Q: What does r2SCAN give for the neutral indium vacancy (site 2 of 3) in monoclinic BaAg$_{6}$In$_{6}$ [C2/m] (supercell size: 26 atoms)?
A: The density of states within about 0.4 eV of the Fermi level is 0.361 states/eV per atom.